Simulation summary

C$_{16}$H$_4$Cl$_4$N$_4$ (space group P$\bar{1}$), +1% biaxial strain in the (010) plane
functional: r2SCAN+D3(BJ)
remark: doubtful
mean electron effective mass: 5.60 electron masses

Co$_3$CuAl$_3$ (space group R3m)
functional: DFT (r2SCAN)
volume: 12.7 Å³ per atom

MoAsP (space group Pca21), +2% biaxial strain in the (001) plane
functional: DFT (PBEsol)
density of states within about 0.4 eV of the Fermi level: 0.268 states/eV per atom
energy relative to the unstrained cell: 12.61 meV/atom
mean in-plane stress, positive in tension: 6.352 GPa

TlCu$_3$Se$_2$ (space group C2/m)
functional: r2SCAN50
calculated smallest direct gap: 3.522 eV